Computed values

Task: estimate the PBEsol+D3(BJ) result for CeGa [Cmcm].
Answer: D(E) averaged from about 0.2 eV below to about 0.2 eV above E_F 2.999 states/eV per atom, mean Fermi velocity ⟨v_F⟩ 0.890 10⁵ m/s, spin polarization near the Fermi level 63.23 % and highest spin magnetic moment among all atomic sites 0.613 μ_B